CrCu₄In (F-43m) was studied in PET-OMat-S (machine-learned potential), where its Hill shear modulus equals 47.87 GPa, its Young's modulus (Voigt–Reuss–Hill average) equals 124.6 GPa, its elastic stiffness constant C11 equals 156.2 GPa, its elastic stiffness constant C12 equals 78.78 GPa, its elastic stiffness constant C44 equals 55.16 GPa and its isotropic Poisson ratio (VRH) equals 0.301. Within PET-MAD-S 1.6 (machine-learned potential), Rb₂InBiBrCl₅ (P1) is found to have a Hill shear modulus of 5.32 GPa, a Young's modulus (Voigt–Reuss–Hill average) of 14.21 GPa, a maximum zone-centre vibrational frequency of the computational cell of 239.5 1/cm, an energy relative to the composition-weighted average of Rb₂InBiCl₆ and Rb₂InBiBr₆ in their R3 forms of -1.009 meV/atom, an isotropic Poisson ratio (VRH) of 0.335 and a vL (polycrystal) of 2.472 km/s. Within PBEsol, CrRe₃Fe₂Al₂ (Fmmm) is found to have a Hill shear modulus of 117.4 GPa, a Young's modulus (Voigt–Reuss–Hill average) of 308.2 GPa, a maximum zone-centre vibrational frequency of the computational cell of 422.7 1/cm, an isotropic Poisson ratio (VRH) of 0.312, a vL (polycrystal) of 5.849 km/s and a polycrystalline transverse sound velocity of 3.056 km/s. ordered YP₀.₂₅Sb₀.₇₅ (Cmmm) was studied in PET-OMAD-S (machine-learned potential), where its Hill shear modulus equals 38.06 GPa, its Young's modulus (Voigt–Reuss–Hill average) equals 96.31 GPa, its isotropic Poisson ratio (VRH) equals 0.265, its vL (polycrystal) equals 4.527 km/s, its polycrystalline transverse sound velocity equals 2.558 km/s and its Debye temperature from elastic constants equals 282.9 K. Within MACE-MPA-0 (machine-learned potential), cesium tungstate (I-42m) is found to have a Hill shear modulus of 2.56 GPa, a Young's modulus (Voigt–Reuss–Hill average) of 7.14 GPa, an elastic stiffness constant C11 of 18.26 GPa, an elastic stiffness constant C12 of 9.77 GPa, an elastic stiffness constant C13 of 8.91 GPa and an elastic stiffness constant C33 of 11.79 GPa. Within rVV10, Sn3PtS6Se2 (P3m1) is found to have a Hill shear modulus of 20.73 GPa, a Young's modulus (Voigt–Reuss–Hill average) of 52.76 GPa, an elastic stiffness constant C11 of 120.0 GPa, an elastic stiffness constant C12 of 36.04 GPa, an elastic stiffness constant C13 of 17.96 GPa and an elastic stiffness constant C33 of 34.27 GPa. LuInSi₂O₇ (C2) was studied in PET-OMAD-S (machine-learned potential), where its Hill shear modulus equals 58.28 GPa, its Young's modulus (Voigt–Reuss–Hill average) equals 153.8 GPa, its maximum zone-centre vibrational frequency of the computational cell equals 1087 1/cm, its isotropic Poisson ratio (VRH) equals 0.320, its vL (polycrystal) equals 6.273 km/s and its polycrystalline transverse sound velocity equals 3.229 km/s. Within r²SCAN, RuCuBi₂O₆ (R3) (remark: not the ground state; doubtful: this method may have relaxed the cell to another structure than the given one) is found to have a Hill shear modulus of 18.73 GPa, a Young's modulus (Voigt–Reuss–Hill average) of 52.96 GPa, an elastic stiffness constant C11 of 178.7 GPa, an elastic stiffness constant C12 of 136.9 GPa, an elastic stiffness constant C13 of 59.62 GPa and an elastic stiffness constant C33 of 113.8 GPa. Within SevenNet-l3i5 (machine-learned potential), YAg₄In (F-43m) is found to have a Hill shear modulus of 14.88 GPa, a Young's modulus (Voigt–Reuss–Hill average) of 41.91 GPa, an elastic stiffness constant C11 of 88.97 GPa, an elastic stiffness constant C12 of 69.51 GPa, an elastic stiffness constant C44 of 19.79 GPa and an isotropic Poisson ratio (VRH) of 0.408. Within PET-OMat-S (machine-learned potential), ordered Na₃GaAs₁.₅P₀.₅ (Cm) is found to have a Hill shear modulus of 10.36 GPa, a Young's modulus (Voigt–Reuss–Hill average) of 27.05 GPa, an isotropic Poisson ratio (VRH) of 0.305, a vL (polycrystal) of 3.530 km/s, a polycrystalline transverse sound velocity of 1.868 km/s and a Debye temperature from elastic constants of 213.0 K. Ga₂Al₅P₄Bi₃ (R3m) was studied in PET-OMat-S (machine-learned potential), where its Hill shear modulus equals 26.36 GPa, its Young's modulus (Voigt–Reuss–Hill average) equals 67.90 GPa, its elastic stiffness constant C11 equals 86.18 GPa, its elastic stiffness constant C12 equals 31.63 GPa, its elastic stiffness constant C13 equals 35.69 GPa and its elastic stiffness constant C33 equals 104.8 GPa. MgCu2Zn (Fm-3m) was studied in PET-OMAD-S (machine-learned potential), where its Hill shear modulus equals 30.76 GPa, its Young's modulus (Voigt–Reuss–Hill average) equals 83.14 GPa, its elastic stiffness constant C11 equals 102.8 GPa, its elastic stiffness constant C12 equals 88.26 GPa, its elastic stiffness constant C44 equals 71.32 GPa and its isotropic Poisson ratio (VRH) equals 0.351.